Computed values

PBEsol predicts that ZrMo₃N₄ [P3̄m1] has a DOS within ~0.2 eV of E_F of 0.381 states/eV per atom, a G_Hill of 219.4 GPa, a Hill-averaged Young's modulus of 541.5 GPa, a C11 of 550.5 GPa, a C12 of 195.2 GPa and a C13 of 210.0 GPa.
PBE predicts that TiNiAl₂ [Pmc2₁] has a DOS within ~0.2 eV of E_F of 0.797 states/eV per atom.
RPBE+D3 predicts that CuInAsCl [R3m] (remark: doubtful) has a DOS within ~0.2 eV of E_F of 0.471 states/eV per atom.
PBE+U gives ZrNbF₆ [Fm3̄m] a DOS within ~0.2 eV of E_F of 1.074 states/eV per atom.
PBEsol predicts that TaCu [Pm3̄m] (started as P4/mmm) (remark: doubtful) has a DOS within ~0.2 eV of E_F of 0.478 states/eV per atom and an average Fermi velocity of 3.540 10⁵ m/s.
PBEsol gives Hg₂STe [R3m] (-0.75% uniaxial strain along [11-20]) a DOS within ~0.2 eV of E_F of 0.075 states/eV per atom.
PBEsol predicts that an ultrathin sheet of ZrSnSe₄ (-1.2% uniaxial strain in its plane, at right angles to a shortest lattice vector) has a DOS within ~0.2 eV of E_F of 0.217 states/eV per atom.
rev-vdW-DF2 gives SnTaS₂Se₂ [P3m1] a DOS within ~0.2 eV of E_F of 0.498 states/eV per atom.
BLYP gives W₂MoN₃ [Amm2] (+3% biaxial strain in the (010) plane, other dimensions held) a DOS within ~0.2 eV of E_F of 0.648 states/eV per atom, an E_strain of 45.13 meV per atom and a mean in-plane normal stress in the tension-positive convention of 20.23 GPa.
SCAN predicts that CdTaO₃ [Pm3̄m] (on the lattice of HgTaO3) has a DOS within ~0.2 eV of E_F of 0.383 states/eV per atom.
WC predicts that Zr₂Ir [I4/mcm] (+1% biaxial strain in the (001) plane, other dimensions held) has a DOS within ~0.2 eV of E_F of 1.107 states/eV per atom.
r²SCAN gives CaAg4Bi2 [R-3m] a DOS within ~0.2 eV of E_F of 0.153 states/eV per atom.